Calculated properties

r²SCAN ΔSCF predicts that a Ga atom (neighbours O at 1.78, 1.86 and 1.90 Å; H at 1.60 Å; nearest metal Zn at 3.02 Å; 1.6 Å from the defect) at an O vacancy holding one H (charge +1; as H on metal; the missing O was bonded to 2 In and 2 Ga; nearest metals Ga at 1.9 Å, In at 2.2 Å, Ga at 2.6 Å, In at 2.8 Å and In at 3.5 Å) in amorphous InGaZnO4 generated with a cooling rate of 270 K/ps (remark: not checked against measurements; a learned potential made the glass; without the cell's charged background, about 0.2 eV higher per unit of positive charge) has a core-level Ga 2p binding-energy shift (relative to its element's mean in the defect-free film) of -0.42 eV.